First-principles data

We ran PBEsol+DMFT on L10 FeNi2Ga and found that its largest paramagnetic-state d-shell local moment at long times is 2.268 Bohr magnetons and its largest instantaneous d-shell magnetic moment is 2.554 Bohr magnetons.
We ran PBEsol+DMFT on NbTaGe (space group #129) and found that its largest paramagnetic-state d-shell local moment at long times is 0.078 Bohr magnetons, its largest instantaneous d-shell magnetic moment is 1.736 Bohr magnetons and its quasiparticle mass enhancement is 1.078.
We ran PBEsol+DMFT on NbMoSi (space group #62) and found that its largest paramagnetic-state d-shell local moment at long times is 0.135 Bohr magnetons, its largest instantaneous d-shell magnetic moment is 1.728 Bohr magnetons and its quasiparticle mass enhancement is 1.113.
We ran PBEsol+DMFT on TiV3In2Ge2 (space group #156) and found that its largest paramagnetic-state d-shell local moment at long times is 0.623 Bohr magnetons, its largest instantaneous d-shell magnetic moment is 2.080 Bohr magnetons and its quasiparticle mass enhancement is 1.538.
When CaCuFeGe2 (space group #119) ((001) in-plane biaxial strain of -2.4%) is calculated with PBEsol+DMFT (remark: not the ground state), the largest paramagnetic-state d-shell local moment at long times is 1.272 Bohr magnetons, the largest instantaneous d-shell magnetic moment is 2.062 Bohr magnetons and the quasiparticle mass enhancement is 2.382.
When CaGd2NiO5 (space group #71) is calculated with PBEsol+DMFT, the largest paramagnetic-state d-shell local moment at long times is 1.818 Bohr magnetons and the largest instantaneous d-shell magnetic moment is 1.876 Bohr magnetons.
When WNiCoCu (space group #216) (in the WRhCoCu lattice) is calculated with PBEsol+DMFT, the largest paramagnetic-state d-shell local moment at long times is 0.629 Bohr magnetons, the largest instantaneous d-shell magnetic moment is 1.550 Bohr magnetons and the quasiparticle mass enhancement is 1.665.
When NiAu (space group #166) (in the PtAu lattice) is calculated with PBEsol+DMFT, the largest paramagnetic-state d-shell local moment at long times is 0.703 Bohr magnetons, the largest instantaneous d-shell magnetic moment is 1.036 Bohr magnetons and the quasiparticle mass enhancement is 5.955.
We ran PBEsol+DMFT on CrIr3 (space group #221) and found that its largest paramagnetic-state d-shell local moment at long times is 0.961 Bohr magnetons, its largest instantaneous d-shell magnetic moment is 2.245 Bohr magnetons and its quasiparticle mass enhancement is 1.671.
When NbCoNiAl (space group #216) ((001) in-plane biaxial strain of -0.5%) is calculated with PBEsol+DMFT, the largest paramagnetic-state d-shell local moment at long times is 0.430 Bohr magnetons, the largest instantaneous d-shell magnetic moment is 1.716 Bohr magnetons and the quasiparticle mass enhancement is 1.520.
We ran PBEsol+DMFT on ZrTiVN3 (space group #156) ((11-20) in-plane biaxial strain of -1.5%) and found that its largest paramagnetic-state d-shell local moment at long times is 1.368 Bohr magnetons, its largest instantaneous d-shell magnetic moment is 2.150 Bohr magnetons and its quasiparticle mass enhancement is 2.676.
When NaFeBi2O6 (space group #146) is calculated with PBEsol+DMFT, the largest paramagnetic-state d-shell local moment at long times is 4.704 Bohr magnetons and the largest instantaneous d-shell magnetic moment is 4.732 Bohr magnetons.